Calculated properties

* Ba4AlSi3 [Pmm2]: DFT-r2SCAN (remark: the magnetic order is undecided) net magnetization 0.1 μB/atom
* YCo3Ga2 [P6/mmm]: DFT-r2SCAN K_0 131 GPa
* tetragonal calcium titanium oxide [I4/mcm]: r²SCAN with the gap of HSE06, with independent particles 532 nm k value of the film 0.00, n (film, λ = 532 nm) 2.34
* Sr2Ni5Zn5(120) surface [Pmmm], NSP calculation: DFT-r2SCAN γ_surf 1.2 J/m2
* Sr2Zn3(PO4)2(TeO3)2 [P2_1/c]: r²SCANh net magnetization 0.0 μB/atom
* In3PS3 [Cmc2_1]: DFT-r2SCAN calculated VBM–CBM gap 1.5 eV
* Ge2Te3 [C2], temperature: 300: r²SCAN+D4 highest directional κ_L at 300 K (r2SCAN+vdW) 0.60 W/m·K, isotope-pure κ_ph at T = 300 K, averaged over directions (BTE, r2SCAN) 0.48 W/m·K, 4-phonon to total scattering rate ratio for heat-carrying modes (phonon BTE, r2SCAN, 300 K) 26.0 %, phonon mean free path at 50% cumulative lattice thermal conductivity at 300 K (BTE, r2SCAN) 26.7 nm, BTE-calculated LTC along the a axis at 300 K using r2SCAN 0.54 W/m·K, b-axis lattice thermal conductivity at 300 K from the Boltzmann transport equation with r2SCAN 0.57 W/m·K
* rocksalt magnesium sulphide(100) surface [Fm-3m]: r²SCAN+rVV10 ionization potential (IP) 5.7 eV
* NaYMnWO6 [P2_1]: r²SCAN+U K_0 134 GPa
* La3Al2O7(215) surface [I4/mmm]: DFT-r2SCAN γ_surf 1.3 J/m2
* CsCl-type calcia: evGW0 calculated VBM–CBM gap 5.9 eV; vs experiment: CaO (Fm-3m): band gap = 7.0 eV
* CaGeF6 [R-3]: DFT-r2SCAN BTE-calculated LTC along the a axis at 300 K using r2SCAN 1.44 W/m·K, b-axis lattice thermal conductivity at 300 K from the Boltzmann transport equation with r2SCAN 1.44 W/m·K, lattice thermal conductivity along [001] at 300 K obtained by solving the BTE with r2SCAN force constants 1.67 W/m·K, phonon mean free path at 50% cumulative lattice thermal conductivity at 300 K (BTE, r2SCAN) 2.7 nm, isotope-pure κ_ph at T = 300 K, averaged over directions (BTE, r2SCAN) 1.52 W/m·K, 4-phonon to total scattering rate ratio for heat-carrying modes (phonon BTE, r2SCAN, 300 K) 40.6 %
* Ga2GeTe [I-42d], temperature: 900, bands: hse06, doping: 19: r²SCAN's bands fitted to HSE06's (with spin-orbit coupling) E_g used (HSE06+SOC, < 0 for band overlap) 0.90 eV
* Na2ZnBr4(011) surface [Pnma]: DFT-r2SCAN γ_surf 0.2 J/m2
* chalcopyrite silver aluminium telluride: HSE06+D3 calculated direct band gap 2.31 eV, ρ 5.54 g/cm³, formation energy ΔE_cp relative to the most competing phases -28 meV atom⁻¹; vs experiment: band gap = 2.27 eV (chalcopyrite, direct)
* Ca3Bi2O(130) surface [Cmcm]: r²SCAN+rVV10 γ_surf 0.7 J/m2
* Ho5Tl4 [P63/mcm]: r²SCAN+rVV10 ρ 11.31 g/cm³, formation energy ΔE_cp relative to the most competing phases 7 meV atom⁻¹, DOS at the Fermi level 0.67 per eV per atom
* Cu3In [P6_3/mmc]: DFT-r2SCAN net magnetization 0.0 μB/atom
* SrVO2(PO4) [P2_1/c]: DFT-HSE06 calculated direct band gap 4.18 eV
* CaCu5-type lanthanum pentanickel [P6/mmm]: r²SCAN, quasi-harmonic to first order α_V/3 at 300 K (r2SCAN) 11.09 ppm/°C, linear thermal expansivity α averaged from 300 K to 1000 K using the r2SCAN meta-GGA 11.8 ppm/°C, r2SCAN-calculated mean Grüneisen constant at 300 K 1.67, constant-volume thermal pressure coefficient at 300 K from the r2SCAN functional 4.75 MPa/K
* Gd3YO6 [R-3], temperature: 300: DFT-HSE06 (remark: without scattering by spins) κ_ph at 300 K along the most thermally conductive direction, from the BTE at the HSE06 level 9.86 W/m·K, mean lattice contribution to the thermal conductivity at 300 K with all elements monoisotopic (Boltzmann equation, HSE06) 9.63 W/m·K, κ_L along a at 300 K (HSE06, BTE) 9.86 W/m·K, lattice thermal conductivity along the b axis at 300 K from the Boltzmann transport equation with HSE06 9.86 W/m·K, lattice thermal conductivity along the c axis at 300 K (BTE, HSE06) 9.02 W/m·K
* trigonal BaSi2 [P-3m1], (01-11) surface: DFT-r2SCAN γ_surf 0.5 J/m2
* Nb8Fe(101) surface [Fmmm], NSP calculation: DFT-r2SCAN work function φ 3.9 eV
* TlCrP2O7 [P2_1/c]: r²SCAN+U maximum magnetic moment on an individual atom 2.41 μ_B, μ_0M_s 0.00 T, energy of the lowest non-ferromagnetic order relative to the ferromagnetic state -1 meV per magnetic atom
* GeIrO4 [Cmmm]: DFT-r2SCAN cell volume per atom 10 Å³/atom
* HoPt4(111) surface [Cmmm]: DFT-r2SCAN γ_surf 1.9 J/m2
* LaCu3S3 [R-3]: DFT-r2SCAN cell volume per atom 19 Å³/atom
* ScIrSi [Pnma]: the Boltzmann equation for a metal (on r²SCAN's electron-phonon coupling, with PBEsol's spin-orbit correction) electron MFP at 300 K (r²SCAN, incl. SOC correction if any) 5.7 nm, ρ_ph(300 K) from r2SCAN with any SOC correction 86.50 uOhm cm, r2SCAN resistivity of a square wire of width 8 nm at 300 K, including any spin-orbit correction 102.4 uOhm cm, Drude relaxation time at 300 K (r2SCAN, with any spin-orbit correction) 18.3 fs, maximum-to-minimum directional resistivity ratio 2.45, lowest principal resistivity ρ_min at 300 K (phonon scattering only) 66.61 uOhm cm
* Cu2ZnSiSe2S2 [C2]: DFT-HSE06 κ_L along a at 300 K (HSE06, BTE) 4.96 W/m·K, lattice thermal conductivity along the b axis at 300 K from the Boltzmann transport equation with HSE06 4.85 W/m·K, lattice thermal conductivity along the c axis at 300 K (BTE, HSE06) 5.06 W/m·K, thermal-conductivity-weighted median phonon mean free path at 300 K from HSE06 BTE calculations 142.9 nm, mean lattice contribution to the thermal conductivity at 300 K with all elements monoisotopic (Boltzmann equation, HSE06) 4.95 W/m·K, four-phonon scattering fraction for heat-carrying phonons at 300 K (BTE, HSE06) 12.8 %
* yttrium orthochromite [Pnma]: r²SCAN+U K_0 207 GPa; vs experiment: bulk modulus = 208 GPa (GdFeO3-type perovskite, isothermal, from high-pressure compression)
* tetragonal perovskite PbVO3: DFT-HSE06 calculated direct band gap 3.32 eV
* Al4V2O9 [P-3c1]: r²SCAN, with a whole hole full-core-hole (FCH) O 1s photoabsorption cross section at the lowest-energy peak 0.588 Mb, position of the first O K-edge XANES peak (full core hole) 533.78 eV, position of the first maximum in the first derivative of the full-core-hole O K-edge XAS spectrum 532.4 eV, photon energy of the most intense O 1s NEXAFS resonance with a full core hole 537.8 eV